First-principles data

[MACE-MPA-0 (machine-learned potential)] TaYN2O [P3221]: atomic volume = 12.7 Å³ per atom
[HSE] CoMn2Ge [P4/mmm] (remark: doubtful: it relaxed to a cell whose proportions differ from the given one's by over 8%): atomic volume = 14.9 Å³ per atom
[DFT-LDA] Al4Cu2CoTa [P4/mmm]: atomic volume = 13.2 Å³ per atom
[SevenNet-0 (machine-learned potential)] Ga2In3N3Sb2 [Imm2]: atomic volume = 20.3 Å³ per atom